Calculated properties

According to PBEsol+DMFT, orthorhombic TaCoSe5 in Cmcm (+1.5% uniaxial strain along [100]) has a highest long-lived on-site d-electron moment in the paramagnetic (PM) phase of 0.256 Bohr magnetons, a largest instantaneous d-electron local moment of 1.381 Bohr magnetons and a quasiparticle mass enhancement of 1.178.

At the PBEsol+DMFT level, Pd2Co3In3 in P-62m shows a highest long-lived on-site d-electron moment in the paramagnetic (PM) phase of 1.339 Bohr magnetons, a largest instantaneous d-electron local moment of 1.749 Bohr magnetons and a quasiparticle mass enhancement of 4.780.

According to PBEsol+DMFT, orthorhombic Hf2TiO5 in Cmc2_1 has a highest long-lived on-site d-electron moment in the paramagnetic (PM) phase of 1.879 Bohr magnetons and a largest instantaneous d-electron local moment of 2.032 Bohr magnetons.

At the PBEsol+DMFT level, SrV2MoO8 in C2/m (-2.25% biaxial strain in the (010) plane, other dimensions held) shows a highest long-lived on-site d-electron moment in the paramagnetic (PM) phase of 1.390 Bohr magnetons and a largest instantaneous d-electron local moment of 1.958 Bohr magnetons.

According to PBEsol+DMFT, rhombohedral Pd4ZnO8 in R-3m has a highest long-lived on-site d-electron moment in the paramagnetic (PM) phase of 1.654 Bohr magnetons and a largest instantaneous d-electron local moment of 1.744 Bohr magnetons.

At the PBEsol+DMFT level, monoclinic Mn3AsCl2Br in Pm (on the lattice of Cd3AsCl2Br) shows a highest long-lived on-site d-electron moment in the paramagnetic (PM) phase of 4.867 Bohr magnetons and a largest instantaneous d-electron local moment of 4.881 Bohr magnetons.

At the PBEsol+DMFT level, tetragonal Ba2Fe2OSe2Cl2 in I4/mmm shows a highest long-lived on-site d-electron moment in the paramagnetic (PM) phase of 3.851 Bohr magnetons and a largest instantaneous d-electron local moment of 3.873 Bohr magnetons.

According to PBEsol+DMFT, orthorhombic WPt2Co in Cmcm (at 6 GPa) has a highest long-lived on-site d-electron moment in the paramagnetic (PM) phase of 0.374 Bohr magnetons, a largest instantaneous d-electron local moment of 1.490 Bohr magnetons and a quasiparticle mass enhancement of 1.339.

At the PBEsol+DMFT level, cubic WMo in Fd-3m shows a highest long-lived on-site d-electron moment in the paramagnetic (PM) phase of 0.058 Bohr magnetons, a largest instantaneous d-electron local moment of 1.728 Bohr magnetons and a quasiparticle mass enhancement of 1.047.

At the PBEsol+DMFT level, corundum-type V2O3 in R-3c shows a highest long-lived on-site d-electron moment in the paramagnetic (PM) phase of 1.636 Bohr magnetons, a largest instantaneous d-electron local moment of 2.064 Bohr magnetons and a quasiparticle mass enhancement of 4.990.

According to PBEsol+DMFT, hexagonal Ba4Co2AuZn in P-6m2 has a highest long-lived on-site d-electron moment in the paramagnetic (PM) phase of 0.986 Bohr magnetons, a largest instantaneous d-electron local moment of 1.559 Bohr magnetons and a quasiparticle mass enhancement of 1.784.

At the PBEsol+DMFT level, orthorhombic Cu3FeSe2S2 in Cmm2 shows a highest long-lived on-site d-electron moment in the paramagnetic (PM) phase of 2.322 Bohr magnetons and a largest instantaneous d-electron local moment of 2.677 Bohr magnetons.

According to PBEsol+DMFT, BiFeO3 in P4mm (-1.2% uniaxial strain along [110]) has a highest long-lived on-site d-electron moment in the paramagnetic (PM) phase of 4.660 Bohr magnetons and a largest instantaneous d-electron local moment of 4.691 Bohr magnetons.

At the PBEsol+DMFT level, tetragonal TiTa7 in P4/mmm shows a highest long-lived on-site d-electron moment in the paramagnetic (PM) phase of 0.295 Bohr magnetons, a largest instantaneous d-electron local moment of 1.631 Bohr magnetons and a quasiparticle mass enhancement of 1.053.

At the PBEsol+DMFT level, monoclinic La2OsRu2Ni in C2/m shows a highest long-lived on-site d-electron moment in the paramagnetic (PM) phase of 0.096 Bohr magnetons, a largest instantaneous d-electron local moment of 1.538 Bohr magnetons and a quasiparticle mass enhancement of 1.175.

According to PBEsol+DMFT, cubic Mn3Ir in Pm-3n (remark: not the ground state) has a highest long-lived on-site d-electron moment in the paramagnetic (PM) phase of 3.633 Bohr magnetons and a largest instantaneous d-electron local moment of 3.786 Bohr magnetons.

According to PBEsol+DMFT, MoTeSe in Pmn21 has a highest long-lived on-site d-electron moment in the paramagnetic (PM) phase of 0.167 Bohr magnetons, a largest instantaneous d-electron local moment of 1.788 Bohr magnetons and a quasiparticle mass enhancement of 1.170.

At the PBEsol+DMFT level, monoclinic V3SSe5 in Cm (on the lattice of Mo3SSe5) shows a highest long-lived on-site d-electron moment in the paramagnetic (PM) phase of 0.565 Bohr magnetons, a largest instantaneous d-electron local moment of 1.864 Bohr magnetons and a quasiparticle mass enhancement of 1.568.

At the PBEsol+DMFT level, monoclinic Co5Te8 in C2/m shows a highest long-lived on-site d-electron moment in the paramagnetic (PM) phase of 0.440 Bohr magnetons, a largest instantaneous d-electron local moment of 1.411 Bohr magnetons and a quasiparticle mass enhancement of 1.381.

According to PBEsol+DMFT, hexagonal HoCo3Cu2 in P6/mmm has a highest long-lived on-site d-electron moment in the paramagnetic (PM) phase of 0.741 Bohr magnetons, a largest instantaneous d-electron local moment of 1.562 Bohr magnetons and a quasiparticle mass enhancement of 2.418.

According to PBEsol+DMFT, orthorhombic Mn3Sn2 in Pnma (+5.4% shear strain between [100] and [010]) has a highest long-lived on-site d-electron moment in the paramagnetic (PM) phase of 2.765 Bohr magnetons and a largest instantaneous d-electron local moment of 3.115 Bohr magnetons.

According to PBEsol+DMFT, YRh2Al2 in I4/mmm (on the lattice of YCo2Al2) has a highest long-lived on-site d-electron moment in the paramagnetic (PM) phase of 0.045 Bohr magnetons, a largest instantaneous d-electron local moment of 1.095 Bohr magnetons and a quasiparticle mass enhancement of 1.031.

According to PBEsol+DMFT, orthorhombic Mn5CoIn6 in Immm has a highest long-lived on-site d-electron moment in the paramagnetic (PM) phase of 3.072 Bohr magnetons and a largest instantaneous d-electron local moment of 3.325 Bohr magnetons.

According to PBEsol+DMFT, KNiRhCl6 in P-31m has a highest long-lived on-site d-electron moment in the paramagnetic (PM) phase of 1.824 Bohr magnetons and a largest instantaneous d-electron local moment of 1.869 Bohr magnetons.

According to PBEsol+DMFT, tetragonal CoPt2Ni5 in I4/mmm (-1.5% uniaxial strain along [001]) has a highest long-lived on-site d-electron moment in the paramagnetic (PM) phase of 1.589 Bohr magnetons and a largest instantaneous d-electron local moment of 1.860 Bohr magnetons.

At the PBEsol+DMFT level, triclinic Zr2CrWTa4C8 in P-1 (+1.5% biaxial strain in the (001) plane) shows a highest long-lived on-site d-electron moment in the paramagnetic (PM) phase of 1.847 Bohr magnetons and a largest instantaneous d-electron local moment of 2.539 Bohr magnetons.

At the PBEsol+DMFT level, tetragonal RbV2S2O in P4/mmm shows a highest long-lived on-site d-electron moment in the paramagnetic (PM) phase of 2.135 Bohr magnetons and a largest instantaneous d-electron local moment of 2.490 Bohr magnetons.

At the PBEsol+DMFT level, rhombohedral TiZrCN in R3m shows a highest long-lived on-site d-electron moment in the paramagnetic (PM) phase of 0.043 Bohr magnetons, a largest instantaneous d-electron local moment of 1.472 Bohr magnetons and a quasiparticle mass enhancement of 1.080.

According to PBEsol+DMFT, orthorhombic ZrNiGe in Pnma (+1% uniaxial strain along [010]) has a highest long-lived on-site d-electron moment in the paramagnetic (PM) phase of 0.044 Bohr magnetons, a largest instantaneous d-electron local moment of 1.014 Bohr magnetons and a quasiparticle mass enhancement of 1.177.

According to PBEsol+DMFT, orthorhombic RuWO5 in Amm2 has a highest long-lived on-site d-electron moment in the paramagnetic (PM) phase of 0.192 Bohr magnetons, a largest instantaneous d-electron local moment of 1.546 Bohr magnetons and a quasiparticle mass enhancement of 1.193.

At the PBEsol+DMFT level, tetragonal Mn2FeNi2CoAl2 in P-4m2 (on the lattice of Mn2FeIr2CoAl2) shows a highest long-lived on-site d-electron moment in the paramagnetic (PM) phase of 3.381 Bohr magnetons and a largest instantaneous d-electron local moment of 3.576 Bohr magnetons.

At the PBEsol+DMFT level, rhombohedral Fe4NiGa2 in R-3m (-1.5% biaxial strain in the (0001) plane) shows a highest long-lived on-site d-electron moment in the paramagnetic (PM) phase of 1.947 Bohr magnetons and a largest instantaneous d-electron local moment of 2.403 Bohr magnetons.